DFT results

r2SCAN+U shifted to the HSE06 gap gives Cu2CoFe3(PO4)6 in R3 a calculated absorption onset energy minus bandgap of 0.04 eV, a direct-transition absorption onset at α = 10 × 10⁴ cm⁻¹ of 1.17 eV, a direct optical absorption coefficient α at λ = 589 nm of 18 per μm and a photovoltaic efficiency limit of a 0.5 μm film from direct optical transitions of 31.3 %.

r2SCAN predicts that CuLa2Pt in Pmc2_1 has an elastic stiffness C44 of 13.6 GPa, an elastic stiffness C55 of 14.6 GPa and an elastic stiffness C66 of 21.1 GPa.

r2SCAN+rVV10 shifted to the HSE06 gap gives AlRbS4Th in P2_1/m a refractive index extrapolated to infinite wavelength of 2.22, a high-frequency dielectric constant ε∞ of 4.93, a refractive index n (λ = 589 nm) of 2.32, a Δn (long-wavelength limit) of 0.092, a refractive-index anisotropy at 589 nm of 0.115 and a Vd of 16.

r2SCAN gives CaMoP2Ru in I-4m2 a bare Drude plasma energy of 3.10 eV, a lowest principal unscreened plasma frequency of 1.68 eV, a lowest bulk plasmon energy of 19.82 eV, an αs (opaque sample) of 51 %, a fraction of daylight transmitted by a 10-nm-thick film of 36 % and a spectral extent of optical hyperbolicity of 0.00 eV.